A Ga atom (bonded to 5 O; 3.35 Å from the defect) at an O vacancy (charge +2; the missing O was bonded to 3 In; nearest metals In at 2.3 Å, In at 2.6 Å, Ga at 2.9 Å, In at 3.3 Å and Ga at 3.4 Å) in non-crystalline In-Ga oxide of metal composition In:Ga = 2:1 was studied in LAK on r2SCAN geometries (remark: such values missed their lab check; a learned potential made the glass; the sign means little, as η is near 1), where its nuclear quadrupole coupling constant C_Q of ⁷¹Ga equals -12.2 MHz.